Computed values

Crystal	Symmetry	System	Theory	Remark	Electron affinity [eV]
(001)-oriented ErAsTe surface	Pnma, No. 62	Er termination above Te, from the bulk band edges	r²SCAN	4f levels left out	4.17
AgCuZrTe3	C2/m	(40-1) surface, ending in Te over Cu and Te, from the bulk band edges	r2SCAN+rVV10	-	4.49
Hf2MoO6 (hafnium molybdenum oxide)	P-1, No. 2	(012) surface, O termination above O and Hf2MoO2, from the bulk band edges	HSE06	-	4.55
(101)-oriented Sr2Cu2ZnO2S2 surface	I4/mmm, No. 139	S termination above Cu, from the bulk band edges	HSE06	-	2.27